DFT results

CoSi on AlP(110) | r2SCAN with HSE06 band edges (remark: this method failed a lab check: a barrier's change between two contacts on one III–V crystal; this method failed a lab check: a barrier's change between two nitrides or other such compounds on Si or Ge) | electron barrier 0.93 eV | hole barrier 1.33 eV
Pd(001) coating on Al2O3(01−12) (corundum type) | r2SCAN+rVV10 with HSE06 band edges | electron barrier 4.62 eV
P6422 TaSi2(10-10) on C2/c Nb2O5(001) | r2SCAN+rVV10 with HSE06 band edges (remark: this method failed a lab check: a barrier's change between two metals on one substrate) | electron barrier 0.27 eV | hole barrier 3.84 eV
amorphous Sc0.6Ti0.4O1.7 on Si | r2SCAN with hybrid band edges (remark: a learned potential made the glass; this method failed its lab check) | electron barrier 0.532 eV | hole barrier 3.584 eV
P6_3/mcm Ta5N6(10-10) contact on I-42m Cu2ZnGeS4(001) | r2SCAN+rVV10 with HSE06 band edges (remark: this method failed a lab check: a barrier's change between two metals on one substrate) | electron barrier 0.75 eV | hole barrier 0.91 eV
Zr2Si on Si(100), with Ge segregation | r2SCAN with HSE06 band edges (remark: this method failed its lab check) | electron barrier 0.38 eV | hole barrier 0.74 eV
Sc5Pb3 on Ge(111) | r2SCAN with HSE06 band edges (remark: this method failed its lab check) | electron barrier 0.46 eV | hole barrier 0.19 eV
C49-TiSi2 on Si(100), with Sr segregation | r2SCAN with HSE06 band edges (remark: this method failed its lab check) | electron barrier 0.09 eV | hole barrier 1.03 eV
Ti3SiC2 on SiGe(001) | r2SCAN with HSE06 band edges (remark: this method failed its lab check) | electron barrier 0.55 eV | hole barrier 0.49 eV
TiSe on Si(111) | r2SCAN with HSE06 band edges (remark: this method failed its lab check) | electron barrier 0.58 eV | hole barrier 0.54 eV
Pt5Ga3 on β-Ga2O3(100) | r2SCAN with HSE06 band edges (remark: this method failed its lab check) | electron barrier 0.53 eV | hole barrier 3.65 eV
Y(0001) coating on SiC(110) (zinc blende type) | r2SCAN+rVV10 with HSE06 band edges | electron barrier 0.75 eV
Ru(10-10)/single-layer ZrS2 junction | r2SCAN+rVV10 with HSE06 band edges (remark: the sheet didn't stay whole; this method failed a lab check: a barrier's change between two contacts, against spectra) | electron barrier 0.733 eV | hole barrier 1.253 eV
HfZn2 on GaN(0001) | r2SCAN with HSE06 band edges (remark: this method failed its lab check) | electron barrier 0.42 eV | hole barrier 2.73 eV
Er3Si5 on Ge(100) | r2SCAN with HSE06 band edges (remark: 4f levels left out) | electron barrier 0.42 eV | hole barrier 0.24 eV
P-6m2 NbN(10-10) contact on F-43m InSb(100) | r2SCAN+rVV10 with HSE06 band edges (remark: this method failed a lab check: a barrier's change between two metals on one substrate) | electron barrier -0.22 eV | hole barrier 0.31 eV